DFT results

## Cr2NiGeO6 [R3]
r²SCAN+U results
quadrupole coupling size (Ge): 8.60 MHz
highest NQR line (Ge): 1.43 MHz

## AlZnCa [Imm2]
r2SCAN results
permittivity at 633 nm (ε1): -7.8
permittivity at 633 nm (ε2): 26

## TiFeTl2O6 [R3]
r²SCAN+U results
field gradient Vzz (Fe): 0.77 ×10²¹ V/m²
field gradient's asymmetry (Fe): 0.00
field gradient Vzz (Ti): 1.36 ×10²¹ V/m²
field gradient's asymmetry (Ti): 0.00
quadrupole coupling size (Ti): 8.10 MHz
highest NQR line (Ti): 1.74 MHz

## V2MnIr3 [Cmmm]
r2SCAN results
mean Bader charge (V): 1.25 e
mean Bader charge (Mn): 0.78 e
mean Bader charge (Ir): -1.09 e

## C14H14BrNO3 [P-1]
r²SCAN+rVV10 shifted to the HSE06 gap results
onset of direct absorption at 1 per μm: 3.43 eV
calculated onset above band gap: 0.05 eV
onset of direct absorption at 10 per μm: 3.48 eV
direct absorption at 589 nm: 0.00 per μm
efficiency of an ideal solar cell 0.5 μm thick by direct absorption: 1.5 %

## Pt5TiP [P4/mmm]
r2SCAN results
volume: 15.2 Å³ per atom

## ordered MgBr0.5Cl1.5 [R-3m]
r²SCAN+rVV10 results
formation energy: -2.10 eV per atom

## Sc3Pd4Cu [R-3m]
r2SCAN results
interband ε2 (0.5 eV): 98
interband ε2 (0.75 eV): 30
interband ε2 (1 eV): 14
interband ε2 (1.25 eV): 11
interband ε2 (1.5 eV): 8.5
interband ε2 (2 eV): 8.4

## InZr [I41/amd]
r2SCAN results
electrons per atom (filled shells, Zr 4d): 3.1
band centre from the Fermi level (filled shells, Zr 4d): -1.46 eV
electrons per atom (filled shells, In 5s): 1.1
band centre from the Fermi level (filled shells, In 5s): -5.68 eV
electrons per atom (filled shells, In 5p): 2.2
band centre from the Fermi level (filled shells, In 5p): -2.37 eV

## Ag8BaAs4 [I4/m]
r2SCAN results
unscreened plasma energy of free electrons: 2.63 eV
least unscreened plasma energy over polarisations: 1.68 eV
lowest plasmon: 10.80 eV
sunlight absorbed by an opaque piece: 56 %
daylight through a 10 nm film: 32 %
width of hyperbolic range: 0.00 eV

## ScTiRh2 [P4/mmm]
r2SCAN results
field gradient Vzz (Sc): -1.63 ×10²¹ V/m²
field gradient's asymmetry (Sc): 0.00
quadrupole coupling size (Sc): 8.70 MHz
highest NQR line (Sc): 1.86 MHz
field gradient Vzz (Ti): -0.22 ×10²¹ V/m²
field gradient's asymmetry (Ti): 0.00

## Y2NS [R-3m]
r2SCAN results
mean Bader charge (Y): 1.81 e
mean Bader charge (N): -2.07 e
mean Bader charge (S): -1.55 e

## Sn4Pt3PdLa2 [P-4m2]
r2SCAN results
reflectance (450 nm): 35 %
reflectance (550 nm): 50 %
reflectance (633 nm): 52 %
reflectance (650 nm): 52 %

## Ni9Ge2Si [P4/mmm]
r2SCAN results
colour CIELAB (L*): 86
colour CIELAB (a*): -1
colour CIELAB (b*): 7
colour CIELAB (C*): 7

## SnZnCaBa [F-43m]
r2SCAN results
energy above hull: 158 meV/atom
cohesive energy: 2.72 eV/atom
density: 4.71 g/cm³
formation energy with spin-orbit coupling: -0.504 eV/atom

## NaAgHfTe3 [P21/m]
r²SCAN+rVV10 results
mean Bader charge (Na): 0.87 e
mean Bader charge (Ag): 0.00 e
mean Bader charge (Hf): 1.85 e
mean Bader charge (Te): -0.90 e

## ordered RbTa0.5Nb0.5O3 [Fm-3m]
HSE06 results
calculated band gap: 3.05 eV

## ordered Hf0.5Zr0.5Zn [Fm-3m]
r2SCAN results
interband ε2 (0.5 eV): 47
interband ε2 (0.75 eV): 41
interband ε2 (1 eV): 29
interband ε2 (1.25 eV): 24
interband ε2 (1.5 eV): 26
interband ε2 (2 eV): 28

## NiMgSrF6 [P-31c]
r²SCAN+U results
field gradient Vzz (Sr): -3.32 ×10²¹ V/m²
field gradient's asymmetry (Sr): 0.00
quadrupole coupling size (Sr): 24.5 MHz
highest NQR line (Sr): 4.08 MHz
field gradient Vzz (Mg): 0.26 ×10²¹ V/m²
field gradient's asymmetry (Mg): 0.00

## Ga2Co2La7 [Cmmm]
r2SCAN results
field gradient Vzz (Co): -5.84 ×10²¹ V/m²
field gradient's asymmetry (Co): 0.56
quadrupole coupling size (Co): 59.3 MHz
highest NQR line (Co): 12.3 MHz
field gradient Vzz (Ga): 5.21 ×10²¹ V/m²
field gradient's asymmetry (Ga): 0.83

## Zn3Lu [Pnma]
r2SCAN results
states at the Fermi level per eV per atom of its element (Lu 5d): 0.89
states at the Fermi level per eV per atom of its element (Lu 4f): 0.001
states at the Fermi level per eV per atom of its element (Zn 3d): 0.010

## RaPoI [Immm]
r²SCAN+rVV10 results
volume: 47.6 Å³ per atom

## RuCoSc2 [P4/mmm]
r2SCAN results
calculated band gap: 0.00 eV

## CrMnCl6 [C2]
r²SCAN+U+rVV10 shifted to the HSE06 gap results
calculated onset above band gap: 0.11 eV
onset of direct absorption at 10 per μm: 2.38 eV
direct absorption at 589 nm: 0.33 per μm
efficiency of an ideal solar cell 0.5 μm thick by direct absorption: 18.4 %